{"compound": "gaseous MgCl(OtBu)", "system": "name: (tert-butoxo)chloromagnesium", "method": "binary-encounter-Bethe (BEB) theory on G0W0 levels//ωB97X-D3(BJ)", "remark": "not checked against measurements", "⟨σ_ion v⟩ for Maxwellian electrons at kT_e = 2 eV [m³/s]": 4.1e-16, "⟨σ_ion v⟩ for Maxwellian electrons at kT_e = 3 eV [m³/s]": 3.7e-15, "⟨σ_ion v⟩ for Maxwellian electrons at kT_e = 5 eV [m³/s]": 2.6e-14, "⟨σ_ion v⟩ for Maxwellian electrons at kT_e = 10 eV [m³/s]": 1.4e-13}